DFT results

HSE06 on r2SCAN+rVV10 geometries run on wurtzite AlN:Y with 25% cation substitution and Y columns running along the c axis, fully relaxed Al36Y12N48 supercell (remark: this method missed its lab check) finished: calculated band gap (counting any defect levels) = 4.24 eV